First-principles data

| Formula | System | Theory | Remark | ion-clamped dielectric constant in the a direction | ε^∞_bb | ε∞ along c |
|---|---|---|---|---|---|---|
| rutile-phase TiO₂ with 1 substitutional Si on the Ti sublattice per 8-formula-unit supercell | C2/m phase in a (001) film, misfit strain um = -2%, referred to ideal rutile axes a ≤ b | PBEsol on r2SCAN+rVV10 geometries | this method missed its lab check | 6.97 | 6.97 | 8.01 |
| rutile TiO2 | (100) film clamped to the lattice of RhO2, space group Pnn2, the ideal rutile cell's axes | GGA-PBEsol | the same calculation in PBEsol on the r2SCAN+rVV10 structure missed its lab check | 7.43 | 7.20 | 7.73 |